DFT results

At the HSE06 level, Al$_{\mathrm{Ti}}$ in macedonite (PbTiO$_3$) (remark: this charge state isn't settled) shows a nearest-neighbour Al–O distance, charge state +1 of 1.82 Å, a displacement of Al from the lattice site in charge state +1 of 0.13 Å, a nearest-neighbour Al–O distance, charge state -1 of 1.77 Å and a displacement of Al from the lattice site in charge state -1 of 0.07 Å.

At the TASK on r²SCAN geometries level, the F-43m GaAs host with silicon incorporated at 1.56% of the arsenic lattice positions (3.4×10²⁰ cm⁻³) (regularly spaced neutral dopants, constrained to the pristine r2SCAN cell, no SO coupling) (remark: not checked against measurements) shows an ε$_v$ − ε$_F$ for the undoped host with a jellium background at matched hole concentration of 0.151 eV.

According to rev-vdW-DF2//r²SCAN+rVV10, the reaction MoCl5 → MoCl4* + Cl* at a full inhibitor layer of ethanol (bound by EtOH → C2H5O* + ½ H2; 4.2 per nm²) on pristine Pt(111) (in-plane cell area 1.67 nm²) (remark: not checked against measurements; from a constrained structure, not a true saddle; the reference layer relaxed to a lower form) has an E$_{TS}$ relative to the separated reactants of -0.48 eV, an activation barrier from the adsorbed state of 0.31 eV and a ΔE$_{TS}$, inhibited minus uninhibited surface, each at its best site of 1.88 eV.

According to HSE06 ΔSCF on r²SCAN geometries, the O atom (of those within 4 Å) whose 1s level changes most at an O vacancy holding one H (charge +1) in amorphous oxide with a metal composition of In:Ga:Zn = 1:3:6 (remark: not checked against measurements; a learned potential made the glass; some sites include a lasting rearrangement of the glass) has a 1-standard-deviation spread of the O 1s XPS chemical shift over 12 sites of 0.44 eV.

At the ωB97M-V//r²SCAN+rVV10 level, the reaction OH* + PhCOOH → C7H5O2* + H2O (PhCOOH = benzoic acid) on amorphous Al$_2$O$_3$ surface bearing 7.2 OH groups per nm² (in-plane cell area 1.11 nm²) (remark: r2SCAN+rVV10 missed its lab check on barriers; a lower path may exist; an unconfirmed saddle; includes a surface proton's move; one patch of a glass that a learned potential made; the slab has a lower form) shows an activation barrier from the adsorbed state of 0.46 eV.

According to ωB97M-V/SMD//B3LYP-D4, the aqueous cleavage of the Ge-H bond of GeH2(SiH3)-H (a cluster model of SiGe) by OH⁻ (3 further explicit waters, etchant at 1 mol/L, direct path with no adduct) (remark: this method missed its lab check; ωB97M-V's barriers for Ge and SiGe are far above those from measured etch rates) has a Δ‡G at 25 °C (greatest increase from the reactants or any preceding local minimum) of 120.5 kJ mol⁻¹, a log₁₀(k$_{TST}$/s⁻¹) per bond (25 °C, [etchant] = 1 M) of -8.3 and a log_10 of the per-bond second-order Eyring rate constant (M⁻¹ s⁻¹) at 25 °C in the dilute limit of -8.3.

According to HSE06-D3(BJ)//r²SCAN+rVV10, the reaction Hf(NMe2)4 → Hf(NMe2)3* + NMe2* (opening one of the surface's Si-N bonds; Hf(NMe2)4 = tetrakis(dimethylamido)hafnium) on F/NH-terminated amorphous Si$_3$N$_4$ (4.3 F nm⁻², 4.3 NH nm⁻²) (in-plane cell area 1.16 nm²) (remark: not checked against measurements; its edge-sharing tetrahedra may be unusually reactive; one patch of a glass that a learned potential made; the slab has a lower form) has an E(adsorbed products) − E(separated reactants) of -1.52 eV.

At the LAK ΔSCF on r²SCAN geometries level, an N atom (bonded to 5 Ti at 1.98 to 2.35 Å; 2.5 Å from the defect's centre; in the electrode's outer plane) at interstitial N (1.7 Å into the monoclinic HfO2(010) from the electrode's outer plane) in a stack of monoclinic HfO2(010) between TiN(001) electrodes with 3.7 more O per nm² (remark: atoms' shifts narrowly missed their lab check; one small model of the interface; includes a wider rearrangement of the stack) shows a ΔE$_B$(N 1s) relative to the same atom in the defect-free system of -0.32 eV.

At the HSE06-D3(BJ)//r²SCAN+rVV10 level, phenol adsorbed on amorphous SiO2 with 4.1 OH per nm² (1.45 nm² cell) (remark: not checked against measurements; one patch of a glass that a learned potential made; the reference surface relaxed to a lower form; the slab has a lower form) shows a molecular ΔE$_{ads}$ (negative for binding) of -1.23 eV.

According to r²SCAN+rVV10//rev-vdW-DF2, dissociation of adsorbed SiClI into SiCl* and I* on Si-terminated t-MoSi$_2$(112) (tetragonal) (remark: the same calculation in rev-vdW-DF2 missed its lab check) has an activation energy from the adsorbed reactant of 0.11 eV.

According to HISS, interstitial-type H defect near the interface of a monoclinic HfO$_2$(001) layer on non-crystalline SiO$_2$ (6.3 Å into the amorphous SiO2 from interface 1, bonded to 1 O at charge +1, bonded to 1 Si at charge -1, Fermi level at the VBM of monoclinic HfO2, against H2 molecules) (remark: one site in one model; its depth differs with its charge; not checked against measurements) has an E$_f$ (q = -1) of 6.40 eV.

According to PBEsol on r²SCAN geometries, interstitially incorporated Ru in amorphous Ta$_4$N (inserted into the largest voids, then relaxed, average over sites) (remark: not checked against measurements; a learned potential made the glass) has a heat of solution relative to bulk Ru of -0.62 eV.

At the RPBE//rev-vdW-DF2 level, the reaction CH3CH(CH3)NH* → CH3CH(CH3)N* + H* on Si-terminated CoSi2(111) shows an activation energy from the adsorbed reactant of 1.53 eV.

At the HSE06 level, Co$_{\mathrm{Si}}$ in sinoite (Si$_2$N$_2$O) (most stable geometry for each charge state) (remark: the supercell may bias an open shell's anisotropy; not checked against measurements) shows a minimum principal component of the elastic dipole tensor, charge state -2, Fermi level at the valence band maximum (positive for expansion) of 9.2 eV, an elastic dipole P$_{mid}$ (intermediate eigenvalue, positive for outward expansion of the crystal), charge -2, E$_F$ = VBM of 13.9 eV and a largest principal value of the elastic dipole tensor in charge state -2 with the Fermi level at the VBM (positive for lattice expansion) of 18.4 eV.

According to harmonic transition-state theory on r²SCAN+rVV10//rev-vdW-DF2, the surface reaction Ir(C$_2$H$_4$)(CO)$_3$_ads → Ir(CO)$_3$_ads + C$_2$H$_4$_ads over Ir(111) (remark: the same calculation in rev-vdW-DF2 missed its lab check on barriers; an earlier saddle may be higher) has a log10 k$_b$ (s⁻¹ per site, unit coverages) at 300 °C of 4.9.

At the r²SCAN+rVV10 level, a free-standing (110) film of 8 cation layers cut from monoclinic (P21/c) HfO2 (with 3 × (O replaced by 2 F) on each face per 38 Å² cell) (remark: not checked against measurements) shows a mean interplanar spacing of cation planes 1 and 2 over both film surfaces, indexed from each surface inwards of 1.595 Å, a mean interplanar spacing of cation planes 2 and 3 over both film surfaces, indexed from each surface inwards of 2.097 Å, a mean interplanar spacing of cation planes 3 and 4 over both film surfaces, indexed from each surface inwards of 1.518 Å and a mean interplanar spacing of cation planes 4 and 5 over both film surfaces, indexed from each surface inwards of 2.098 Å.